DFT results

crystal, symmetry, method, result
Cs₃(B₁₂H₁₂)I, R3̄m, r2SCAN meta-GGA, mean atoms-in-molecules (AIM) basin volume for Cs 39.0 Å^3; mean atoms-in-molecules (AIM) basin volume for B 6.8 Å^3; mean atoms-in-molecules (AIM) basin volume for H 11.9 Å^3; mean atoms-in-molecules (AIM) basin volume for I 53.3 Å^3
CoPtSnO₆, P4₂nm, r2SCAN+U, mean atoms-in-molecules (AIM) basin volume for Co 7.7 Å^3; mean atoms-in-molecules (AIM) basin volume for Pt 11.8 Å^3; mean atoms-in-molecules (AIM) basin volume for Sn 9.9 Å^3; mean atoms-in-molecules (AIM) basin volume for O 11.6 Å^3
ScFeNiGe2, I-4m2, r2SCAN meta-GGA, mean atoms-in-molecules (AIM) basin volume for Sc 11.8 Å^3; mean atoms-in-molecules (AIM) basin volume for Fe 12.8 Å^3; mean atoms-in-molecules (AIM) basin volume for Ni 13.9 Å^3; mean atoms-in-molecules (AIM) basin volume for Ge 19.0 Å^3
Pb3Cu2I8, C2/m, r2SCAN+rVV10, mean atoms-in-molecules (AIM) basin volume for Pb 26.7 Å^3; mean atoms-in-molecules (AIM) basin volume for Cu 16.6 Å^3; mean atoms-in-molecules (AIM) basin volume for I 47.4 Å^3
Sc2SbTe, P63/mmc, r2SCAN+rVV10, mean atoms-in-molecules (AIM) basin volume for Sc 12.3 Å^3; mean atoms-in-molecules (AIM) basin volume for Sb 38.0 Å^3; mean atoms-in-molecules (AIM) basin volume for Te 38.4 Å^3
La6Ge2PN, P21/c, r2SCAN+rVV10, mean atoms-in-molecules (AIM) basin volume for La 26.8 Å^3; mean atoms-in-molecules (AIM) basin volume for Ge 36.4 Å^3; mean atoms-in-molecules (AIM) basin volume for P 30.1 Å^3; mean atoms-in-molecules (AIM) basin volume for N 16.4 Å^3
Rb₂Th₂Se₅, Cmce, r2SCAN+rVV10, mean atoms-in-molecules (AIM) basin volume for Rb 28.6 Å^3; mean atoms-in-molecules (AIM) basin volume for Th 21.4 Å^3; mean atoms-in-molecules (AIM) basin volume for Se 34.9 Å^3
CaScPt₂Ga₄, Amm2, r2SCAN meta-GGA, mean atoms-in-molecules (AIM) basin volume for Ca 12.5 Å^3; mean atoms-in-molecules (AIM) basin volume for Sc 11.9 Å^3; mean atoms-in-molecules (AIM) basin volume for Pt 25.0 Å^3; mean atoms-in-molecules (AIM) basin volume for Ga 16.9 Å^3
NaLi₆BiO₆, R3̄m, r2SCAN meta-GGA, mean atoms-in-molecules (AIM) basin volume for Na 10.3 Å^3; mean atoms-in-molecules (AIM) basin volume for Li 2.9 Å^3; mean atoms-in-molecules (AIM) basin volume for Bi 12.7 Å^3; mean atoms-in-molecules (AIM) basin volume for O 17.5 Å^3
SrIr₆SiAs₃, P6̄m2, r2SCAN meta-GGA, mean atoms-in-molecules (AIM) basin volume for Sr 15.5 Å^3; mean atoms-in-molecules (AIM) basin volume for Ir 17.6 Å^3; mean atoms-in-molecules (AIM) basin volume for Si 7.3 Å^3; mean atoms-in-molecules (AIM) basin volume for As 14.9 Å^3
TiO(SeO4), C2/c, r2SCAN meta-GGA, mean atoms-in-molecules (AIM) basin volume for Ti 7.0 Å^3; mean atoms-in-molecules (AIM) basin volume for Se 8.1 Å^3; mean atoms-in-molecules (AIM) basin volume for O 15.4 Å^3
CsLiCeCl₆, P3̄1c, r2SCAN+rVV10, mean atoms-in-molecules (AIM) basin volume for Cs 38.9 Å^3; mean atoms-in-molecules (AIM) basin volume for Li 3.7 Å^3; mean atoms-in-molecules (AIM) basin volume for Ce 17.6 Å^3; mean atoms-in-molecules (AIM) basin volume for Cl 34.5 Å^3
Mg₁₆CuAl₁₂, Cm, r2SCAN meta-GGA, mean atoms-in-molecules (AIM) basin volume for Mg 8.0 Å^3; mean atoms-in-molecules (AIM) basin volume for Cu 29.6 Å^3; mean atoms-in-molecules (AIM) basin volume for Al 33.6 Å^3
MgTiZn₃, P1̄, r2SCAN meta-GGA, mean atoms-in-molecules (AIM) basin volume for Mg 6.0 Å^3; mean atoms-in-molecules (AIM) basin volume for Ti 12.9 Å^3; mean atoms-in-molecules (AIM) basin volume for Zn 20.0 Å^3
Ag₃PdBr₆Cl₂, C2/m, r2SCAN+rVV10, mean atoms-in-molecules (AIM) basin volume for Ag 18.5 Å^3; mean atoms-in-molecules (AIM) basin volume for Pd 14.4 Å^3; mean atoms-in-molecules (AIM) basin volume for Br 29.8 Å^3; mean atoms-in-molecules (AIM) basin volume for Cl 28.2 Å^3
Ca₂ZrIr₄Ga₃, P4̄m2, r2SCAN meta-GGA, mean atoms-in-molecules (AIM) basin volume for Ca 13.5 Å^3; mean atoms-in-molecules (AIM) basin volume for Zr 14.4 Å^3; mean atoms-in-molecules (AIM) basin volume for Ir 26.1 Å^3; mean atoms-in-molecules (AIM) basin volume for Ga 14.8 Å^3
C10H8N2O4, C2/c, r2SCAN+rVV10, mean atoms-in-molecules (AIM) basin volume for C 8.6 Å^3; mean atoms-in-molecules (AIM) basin volume for H 5.9 Å^3; mean atoms-in-molecules (AIM) basin volume for O 16.3 Å^3; mean atoms-in-molecules (AIM) basin volume for N 9.0 Å^3
LaPt₃Si₂, C2/m, r2SCAN meta-GGA, mean atoms-in-molecules (AIM) basin volume for La 20.5 Å^3; mean atoms-in-molecules (AIM) basin volume for Pt 21.5 Å^3; mean atoms-in-molecules (AIM) basin volume for Si 11.8 Å^3
carlfriesite (CaTe₃O₈), -, r2SCAN meta-GGA, mean atoms-in-molecules (AIM) basin volume for Ca 11.8 Å^3; mean atoms-in-molecules (AIM) basin volume for Te 13.6 Å^3; mean atoms-in-molecules (AIM) basin volume for O 13.6 Å^3
ThPN3, Cmcm, r2SCAN meta-GGA, mean atoms-in-molecules (AIM) basin volume for Th 18.2 Å^3; mean atoms-in-molecules (AIM) basin volume for P 3.6 Å^3; mean atoms-in-molecules (AIM) basin volume for N 15.9 Å^3
WTe₃SeBr, P1̄, r2SCAN+rVV10, mean atoms-in-molecules (AIM) basin volume for W 15.1 Å^3; mean atoms-in-molecules (AIM) basin volume for Te 32.5 Å^3; mean atoms-in-molecules (AIM) basin volume for Se 29.3 Å^3; mean atoms-in-molecules (AIM) basin volume for Br 34.2 Å^3
AgCrO4, C2/m, r2SCAN+rVV10, mean atoms-in-molecules (AIM) basin volume for Ag 15.1 Å^3; mean atoms-in-molecules (AIM) basin volume for Cr 7.3 Å^3; mean atoms-in-molecules (AIM) basin volume for O 14.7 Å^3
TiIr₆Al₅, Immm, r2SCAN meta-GGA, mean atoms-in-molecules (AIM) basin volume for Ti 8.2 Å^3; mean atoms-in-molecules (AIM) basin volume for Ir 22.5 Å^3; mean atoms-in-molecules (AIM) basin volume for Al 4.3 Å^3
Th₃AlC₃, P4/mmm, r2SCAN meta-GGA, mean atoms-in-molecules (AIM) basin volume for Th 21.4 Å^3; mean atoms-in-molecules (AIM) basin volume for Al 15.7 Å^3; mean atoms-in-molecules (AIM) basin volume for C 17.8 Å^3
La₂Pd₅Ga₄, Fmmm, r2SCAN meta-GGA, mean atoms-in-molecules (AIM) basin volume for La 22.9 Å^3; mean atoms-in-molecules (AIM) basin volume for Pd 20.8 Å^3; mean atoms-in-molecules (AIM) basin volume for Ga 15.9 Å^3
Cu13SnVAs2S16, Cc, r2SCAN meta-GGA, mean atoms-in-molecules (AIM) basin volume for Cu 13.4 Å^3; mean atoms-in-molecules (AIM) basin volume for Sn 17.8 Å^3; mean atoms-in-molecules (AIM) basin volume for V 9.3 Å^3; mean atoms-in-molecules (AIM) basin volume for As 15.9 Å^3; mean atoms-in-molecules (AIM) basin volume for S 22.6 Å^3
Fr₂TeS₂, Cmc2₁, r2SCAN+rVV10, mean atoms-in-molecules (AIM) basin volume for Fr 42.0 Å^3; mean atoms-in-molecules (AIM) basin volume for Te 35.7 Å^3; mean atoms-in-molecules (AIM) basin volume for S 33.3 Å^3
ScHf3Ga12, P4mm, r2SCAN meta-GGA, mean atoms-in-molecules (AIM) basin volume for Sc 11.1 Å^3; mean atoms-in-molecules (AIM) basin volume for Hf 14.9 Å^3; mean atoms-in-molecules (AIM) basin volume for Ga 17.7 Å^3
Na₃Pd₃In₂, P6̄2m, r2SCAN meta-GGA, mean atoms-in-molecules (AIM) basin volume for Na 10.4 Å^3; mean atoms-in-molecules (AIM) basin volume for Pd 29.1 Å^3; mean atoms-in-molecules (AIM) basin volume for In 19.8 Å^3
GeNb3S6, P63/mcm, r2SCAN meta-GGA, mean atoms-in-molecules (AIM) basin volume for Ge 17.2 Å^3; mean atoms-in-molecules (AIM) basin volume for Nb 13.1 Å^3; mean atoms-in-molecules (AIM) basin volume for S 23.6 Å^3
Nb₂VIr₉, P4/mmm, r2SCAN meta-GGA, mean atoms-in-molecules (AIM) basin volume for Nb 10.9 Å^3; mean atoms-in-molecules (AIM) basin volume for V 8.6 Å^3; mean atoms-in-molecules (AIM) basin volume for Ir 15.9 Å^3
ScMgZn₁₇, R3m, r2SCAN meta-GGA, mean atoms-in-molecules (AIM) basin volume for Sc 12.9 Å^3; mean atoms-in-molecules (AIM) basin volume for Mg 7.2 Å^3; mean atoms-in-molecules (AIM) basin volume for Zn 15.7 Å^3